First-principles data

1. orthorhombic Pb₃Hg₂S₄Te [#44]: HSE06 volume 33.6 Å³ per atom
2. tetragonal ordered ZnS₀.₈Te₀.₂ [#82]: SevenNet-0 (machine-learned potential) bulk modulus 61 GPa
3. rhombohedral ordered AuAl₀.₅Ga₀.₅O₂ [#166]: HSE12s bulk modulus 194 GPa
4. orthorhombic MoAg₂Co [#63], constrained to the MoIr₂Co lattice: PBEsol density of states within about 0.2 eV of the Fermi level 1.095 states/eV per atom
5. C8H10N2 [P21/c]: rVV10 lowest optical phonon at the zone centre (negative if imaginary) 51.93 cm⁻¹
6. hexagonal Mn₂CSb [#194]: HISS (remark: doubtful: it relaxed to a cell whose proportions differ from the given one's by over 8%) magnetic moment 2.19 μB per atom
7. Cs2RuF6 [P-3m1]: PBEsol volume 18.4 Å³ per atom
8. monoclinic BaTa₂Se₂S₄ [#8], under 1 GPa: GW (G0W0@PBEsol) calculated band gap 1.89 eV